Simulation summary

zircon-type VYbO4(100), thickness t = 10.5 Å
functional: SOGGA
remark: 4f levels left out
EA: 4.6 eV

MoZr2Hf2C5 in R3m, neutral Zr vacancy (site 2 of 2), 30-atom supercell, referenced to the pure elements
functional: DFT (r2SCAN)
ΔE_f: 9.3 eV

AlPSe3 in C2/m, neutral Se-on-P antisite, 30-atom supercell, referenced to the pure elements
functional: HSE06+D3(BJ)
remark: doubtful: it includes the strain energy of another functional's geometry
ΔE_f: 0.7 eV

ZrAu2Al in Fm-3m, (110) surface, 9.3 Å film
functional: r²SCAN+SOC
D(E) averaged from about 0.2 eV below to about 0.2 eV above E_F: 0.594 states/eV per atom

Ti2AlSn in P4/mmm, Hf substituting for Ti, 1 in 16
functional: hybrid DFT (HSE06)
D(E) averaged from about 0.4 eV below to about 0.4 eV above E_F: 0.473 states/eV per atom

Ti5Si3 in P63/mcm, Ni substituting for Ti (15-fold site), 1 in 20
functional: hybrid DFT (HSE06)
remark: doubtful: it includes the strain energy of another functional's geometry
substitutional energy: 1.7 eV

Sn4S3Se2Te3 in P3m1
functional: DFT (r2SCAN)
D(E) averaged from about 0.4 eV below to about 0.4 eV above E_F: 0.226 states/eV per atom

Ti4CrC2N3 in R3m, F substituting for N (site 1 of 3), 1 in 12
functional: DFT (PBEsol)
D(E) averaged from about 0.4 eV below to about 0.4 eV above E_F: 0.354 states/eV per atom
electron spin polarization in an energy window around E_F: 2.07 %
maximum spin magnetic moment on a single atom: 2.050 Bohr magnetons

SnSc4C2Se in P-6m2
functional: TM
D(E) averaged from about 0.4 eV below to about 0.4 eV above E_F: 0.241 states/eV per atom

Zr2Hf3S9Se in P3m1, neutral Zr vacancy (site 1 of 2), 45-atom supercell, referenced to the pure elements
functional: HSE06+D3(BJ)
remark: doubtful: it includes the strain energy of another functional's geometry
ΔE_f: 7.8 eV

Al3AgNi in P3m1, neutral Ag vacancy, supercell size: 45 atoms
functional: N12-SX
D(E) averaged from about 0.4 eV below to about 0.4 eV above E_F: 0.172 states/eV per atom

Pd2AgSn in Fm-3m
functional: rev-vdW-DF2
remark: doubtful: it includes the strain energy of another functional's geometry
ΔE_f: -0.3 eV atom⁻¹

Mo2TaS6, 2D sheet
functional: hybrid DFT (HSE06)
WF: 6.1 eV

Mo2ZrB4 in C2/m, Ta substitutional on Mo, on 1 of 10 sublattice sites
functional: HISS
D(E) averaged from about 0.4 eV below to about 0.4 eV above E_F: 0.240 states/eV per atom

ZnPbSeTe in P3m1
functional: rVV10
lowest zone-center optical phonon frequency (negative if imaginary): 15.99 1/cm

ZnCuLaMg in F-43m
functional: PET-MAD-S 1.6 (machine-learned potential)
K_0: 54 GPa

Cs2GeI4 in I4/mmm
functional: HSEsol
CBM effective mass: 0.16 m0

ZnHg3S4 in P-43m, Sb substitutional on Zn, on 1 of 4 sublattice sites
functional: DFT (r2SCAN)
substitutional energy: 3.0 eV

Rh4IrNb5(110) in P4/mmm, thickness t = 8.0 Å
functional: r²SCAN+D3(BJ)-ATM
WF: 4.4 eV

Bi3Pd12Pt in P4/mmm, neutral Pt-on-Bi antisite (site 2 of 2), supercell size: 32 atoms
functional: DFT (r2SCAN)
D(E) averaged from about 0.4 eV below to about 0.4 eV above E_F: 0.899 states/eV per atom

CaSO4 in I41/a, In substitutional on Ca, on 1 of 8 sublattice sites
functional: DFT (LDA)
remark: doubtful: it includes the strain energy of another functional's geometry
substitutional energy: 6.3 eV

Sn2CaP2 in R-3m
functional: r²SCAN+rVV10
D(E) averaged from about 0.4 eV below to about 0.4 eV above E_F: 0.118 states/eV per atom

SrBi2O4 in C2/m, Cd substituting for Bi (site 1 of 2), 1 in 8
functional: r²SCAN+rVV10
unit cell dimension a: 19.01 Å
cell parameter along the b axis: 4.339 Å
change in average atomic volume: -0.781 %

AlPt2 in Pnma
functional: PET-OMat-S (machine-learned potential)
average volume per atom: 15 Å³ per atom